Compound, Symmetry, Case, Method, Remark, Result
CrPd6Sn, P4/mmm, "neutral antisite Pd on the Cr sublattice, 32-atom cell, chemical potentials of the pure elements", mBEEF, doubtful: it includes the strain energy of another functional's geometry, energy of formation 0.57 eV
Pt2TeSe, P-6m2, -, RPA@r²SCAN, -, ΔH_mix relative to PtTe (P63/mmc) and PtSe (P63/mmc) -2.664 meV atom⁻¹